First-principles data

amorphous ternary oxide containing gallium and zinc in a mole ratio of 1 to 5, O atom (bonded to 1 Ga and 2 Zn; 1.65 Å from the defect) at interstitial H (charge -1; as a hydroxyl; nearest metals Zn at 2.3 Å, Zn at 2.4 Å, Zn at 2.5 Å, Ga at 2.5 Å and Zn at 2.7 Å) / LAK on r²SCAN geometries (remark: such values missed their lab check; a learned potential made the glass; metals trap two of the electrons, and in HSE06 such forms are almost never as stable as charge +1; includes a lasting rearrangement of the glass) / C_Q (e²qQ/h) of ¹⁷O: 3.85 MHz
InGaZnO4 quenched into the amorphous state at 3 K ps⁻¹, O atom (bonded to 1 In, 1 Ga and 1 Zn; 3.17 Å from the defect) at an O vacancy holding two H (charge 0; as two H on metals; the missing O was bonded to 2 In and 2 Zn; nearest metals In at 2.0 Å, Zn at 2.0 Å, Zn at 2.2 Å, In at 2.7 Å and Ga at 3.3 Å) / HSE06 on r²SCAN geometries (remark: such values missed their lab check; a learned potential made the glass) / C_Q (e²qQ/h) of ¹⁷O: 5.40 MHz
amorphous ternary oxide containing indium and gallium in a mole ratio of 1 to 2, O atom (bonded to 2 In and 1 Ga; 2.91 Å from the defect) at interstitial H (charge -1; as a hydroxyl; nearest metals Ga at 2.5 Å, Ga at 2.6 Å, In at 2.7 Å, In at 3.2 Å and Ga at 3.2 Å) / r2SCAN (remark: such values missed their lab check; a learned potential made the glass; metals trap two of the electrons, and in HSE06 such forms are almost never as stable as charge +1) / C_Q (e²qQ/h) of ¹⁷O: 5.94 MHz / asymmetry parameter η of the electric field gradient tensor: 0.12
In-Ga-Zn oxide (amorphous, 3:2:1 metal atomic ratio), O atom (bonded to 2 In and 2 Ga; 2.94 Å from the defect) at interstitial H (charge -1; as a hydroxyl; nearest metals Ga at 2.4 Å, In at 2.7 Å, Ga at 2.8 Å, Ga at 3.0 Å and Ga at 3.0 Å) / r2SCAN (remark: such values missed their lab check; a learned potential made the glass; metals trap two of the electrons, and in HSE06 such forms are almost never as stable as charge +1) / C_Q (e²qQ/h) of ¹⁷O: -3.53 MHz / asymmetry parameter η of the electric field gradient tensor: 0.17
amorphous Ga-Zn oxide (Ga:Zn = 2:1), O atom (bonded to 2 Ga and 1 Zn at 1.83 to 1.91 Å), defect-free, quenched sample 7 / r2SCAN (remark: such values missed their lab check; a learned potential made the glass) / C_Q (e²qQ/h) of ¹⁷O: 3.98 MHz / asymmetry parameter η of the electric field gradient tensor: 0.62
amorphous ternary oxide containing gallium and zinc in a mole ratio of 5 to 1, O atom (bonded to 3 Ga; 3.64 Å from the defect) at an O vacancy holding two H (charge +2; as one H on metal and a hydroxyl; the missing O was bonded to 3 Ga; nearest metals Ga at 1.6 Å, Ga at 2.6 Å, Ga at 3.0 Å, Ga at 3.3 Å and Ga at 3.3 Å) / r2SCAN (remark: such values missed their lab check; a learned potential made the glass) / C_Q (e²qQ/h) of ¹⁷O: 5.68 MHz / asymmetry parameter η of the electric field gradient tensor: 0.12
amorphous In-Ga oxide (In:Ga = 1:5), O atom (bonded to 1 In and 2 Ga at 1.87 to 2.13 Å), defect-free, quenched sample 8 / HSE06 on r²SCAN geometries (remark: such values missed their lab check; a learned potential made the glass) / C_Q (e²qQ/h) of ¹⁷O: 5.55 MHz
amorphous ternary oxide containing indium and zinc in a mole ratio of 2 to 1, O atom (bonded to 3 In at 2.08 to 2.14 Å), defect-free, quenched sample 4 / HSE06 on r²SCAN geometries (remark: such values missed their lab check; a learned potential made the glass) / C_Q (e²qQ/h) of ¹⁷O: 5.75 MHz